DFT results

## Co₄Pt₂Al₃Ga₃ (space group Pmmm), 1 + 1 superlattice
r²SCAN results
mean interatomic distance between aluminum and its 13 nearest neighbouring atoms: 2.650 Å